[rev-vdW-DF2] Ge3Si6C5 in #160, pressure: 2 GPa: near-Fermi-level density of states (DOS, window half-width ≈ 0.4 eV) = 0.262 states/eV per atom
[r²SCAN0] Cd5Be3S7Te in Cm: theoretical minimum direct energy gap = 3.313 eV